Simulation summary

Q: What does r2SCAN meta-GGA give for the lanthanum scandium platinum oxide LaScPt2O8 (No. 2) (remark: doubtful: the cell and its end members may not have kept one structure)?
A: The formation energy referenced to the P-1 phases of LaPtO4 and ScPtO4 is 37.31 meV atom⁻¹.